Calculated properties

| formula | space group | system | method | remark | result |
|---|---|---|---|---|---|
| orthorhombic Ga₅As₃S₃ | Pmm2 | missing As atom, site 1c at 0.5 0 0.26 | r2SCAN with HSE06 band edges | further charges may be stable | E(+/−) - E_VBM 0.66 eV; E_CBM - E(+/−) 1.05 eV; E(−/3−) - E_VBM 1.28 eV; E_CBM - E(−/3−) 0.43 eV |
| orthorhombic SrIn₂S₄ (strontium indium sulfide) | Fddd | In antisite on the Sr site, site 16f at 0.12 0.37 0.12 | r2SCAN+rVV10 with HSE06 band edges | - | N_unpaired (q = +1) 0.00; N_unpaired (q = 0) 1; N_unpaired (q = -1) 0.00 |
| AuGeAs | C2 | Se on As's site | r2SCAN with HSE06 band edges | - | E(+/0) - E_VBM 0.45 eV; E_CBM - E(+/0) 0.00 eV |
| cubic GaIrRuHf(100) slab | F4̄3m | a half layer of RuIr termination above HfGa | r²SCAN | - | workfunction 3.7 eV |
| GdₓCa₁₋ₓTiO₃ (x = 0.875) | Pnma | chemically disordered alloy | HSE | - | computed electronic band gap 1.4 eV |
| tetragonal Sn₂ZnCdCu₄S₈ | P4̄2m | Zn antisite on the Cu site, in the growth that favours it most | r2SCAN with HSE06 band edges | - | defect formation energy at the valence band maximum (q = +1) -0.25 eV; defect formation energy at the valence band maximum (q = 0) 0.87 eV; defect formation energy at the valence band maximum (q = -1) 2.42 eV |
| tetragonal Ag₂BaO₂(101) slab | I4₁/amd | a half layer of Ag termination above BaO, from the bulk band edges | r²SCAN | - | electron affinity 1.7 eV |
| α-Al2O3 | R-3c | Ge on Al's site next to Zr on Al's site | r²SCAN | some electrons of Ge_Al–Zr_Al(-4) may be the host's own; Ge_Al–Zr_Al(-4) may not be converged; the host may rearrange around Ge_Al–Zr_Al(-4); some electrons of Ge_Al(-3) may be the host's own | E_b for (Ge_Al-Zr_Al)⁴⁻ formed from Ge_Al³⁻ + Zr_Al⁻ (positive = bound) 1.09 eV |